Calculated properties

vapor-phase ligand metathesis of RuOF4 with SiH(CH3)3 giving RuH(O)F3 and SiF(CH3)3 / PBE0-D3(BJ)//ωB97X-D3(BJ) (remark: not checked against measurements; a species has a lower, rearranged form) / reaction enthalpy at 298 K -184.0 kJ/mol
gas-phase ligand transfer Al(N(CH3)2)3 + Si2H6 -> AlH(N(CH3)2)2 + CH3N(CH3)SiH2SiH3 / PW6B95-D3(BJ)//ωB97X-D3(BJ) (remark: not checked against measurements) / reaction enthalpy at 298 K 36.7 kJ/mol
the gas-phase ligand exchange Zr(N(CH3)2)4 + Al(CH3)3 → Zr(N(CH3)2)3(CH3) + Al(N(CH3)2)(CH3)2 / r2SCAN-D4//ωB97X-D3(BJ) (remark: not checked against measurements) / reaction enthalpy at 298 K 5.2 kJ/mol
gas-phase ligand exchange Pt(CH3)3Cp + SiH3N(CH3)2 → Pt(N(CH3)2)(CH3)2Cp + SiH3CH3 / PBE0-D3(BJ)//ωB97X-D3(BJ) (remark: not checked against measurements) / reaction enthalpy at 298 K 69.1 kJ/mol
vapor-phase protonolysis of Al(CH3CH(CH3)O)(CH3)F with HF, yielding Al(CH3CH(CH3)O)F2 + CH4 / PBE0-D3(BJ)//ωB97X-D3(BJ) / reaction enthalpy at 298 K -159.8 kJ/mol
reaction of RuOClF3 with HCl to form RuOCl2F2 and HF in the gas phase / PW6B95-D3(BJ)//ωB97X-D3(BJ) (remark: the same calculation in ωB97M-V missed its lab check on transition metals' reaction enthalpies) / reaction enthalpy at 298 K -43.7 kJ/mol
reaction of Si(OCH3)4 with HCOOH to form Si(OCH3)3(OCHO) and CH3OH in the gas phase / PBE0-D3(BJ)//ωB97X-D3(BJ) / reaction enthalpy at 298 K 15.8 kJ/mol
reaction of Ti(NH2)3Br with NH3 to form Ti(NH2)4 and HBr in the gas phase / r2SCAN-D4//ωB97X-D3(BJ) (remark: the same calculation in ωB97M-V missed its lab check on transition metals' reaction enthalpies) / reaction enthalpy at 298 K 108.2 kJ/mol
gas-phase oxidative addition of Si2H6 to IrH(PF3)3 to form IrH(SiH3)2(PF3)3 / PW6B95-D3(BJ)//ωB97X-D3(BJ) (remark: the same calculation in ωB97M-V missed its lab check on transition metals' reaction enthalpies) / reaction enthalpy at 298 K -182.1 kJ/mol
the gas-phase abstraction Cu(P(CH3)3)(acac) + Cl → Cu(CH3C(O)CHC(CH2)O)(P(CH3)3) + HCl, acac: acetylacetonate / PBE0-D3(BJ)//ωB97X-D3(BJ) (remark: the same calculation in ωB97M-V missed its lab check on transition metals' reaction enthalpies) / reaction enthalpy at 298 K -42.9 kJ/mol
the gas-phase protolysis ZrCl4 + (CH3)3CNH2 → Zr((CH3)3CNH)Cl3 + HCl / CCSD(T)//ωB97X-D3(BJ) (remark: the same calculation in ωB97M-V missed its lab check on transition metals' reaction enthalpies) / reaction enthalpy at 298 K 53.2 kJ/mol
the gas-phase insertion Ta(CH3)3Cl2 + SiF2 → Ta(SiF2CH3)(CH3)2Cl2 / CCSD(T)//ωB97X-D3(BJ) (remark: the same calculation in ωB97M-V missed its lab check on transition metals' reaction enthalpies) / reaction enthalpy at 298 K -140.1 kJ/mol
reaction of HfCl4 with CH3SH to form Hf(CH3S)Cl3 and HCl in the gas phase / r2SCAN-D4//ωB97X-D3(BJ) (remark: the same calculation in ωB97M-V missed its lab check on transition metals' reaction enthalpies) / reaction enthalpy at 298 K 64.6 kJ/mol
gas-phase silylation Pt(CH3)2(COD) + Si2Cl6 → Pt(SiCl3)(CH3)(COD) + SiCl3CH3, cod: 1,5-cyclooctadiene / PW6B95-D3(BJ)//ωB97X-D3(BJ) (remark: not checked against measurements) / reaction enthalpy at 298 K -154.5 kJ/mol
the gas-phase silylation PtCl2(CO)2 + Si2Cl6 → Pt(SiCl3)Cl(CO)2 + SiCl4 / ωB97M-V//ωB97X-D3(BJ) (remark: not checked against measurements) / reaction enthalpy at 298 K -134.4 kJ/mol / Gibbs energy of reaction at 100 °C and 1 bar -131.4 kJ/mol / Gibbs energy of reaction at 200 °C and 1 bar -130.7 kJ/mol / Gibbs energy of reaction at 300 °C and 1 bar -130.1 kJ/mol / Gibbs energy of reaction at 400 °C and 1 bar -129.5 kJ/mol
the gas-phase protolysis SiCl(OH)3 + H2O → Si(OH)4 + HCl / PW6B95-D3(BJ)//ωB97X-D3(BJ) / reaction enthalpy at 298 K -14.4 kJ/mol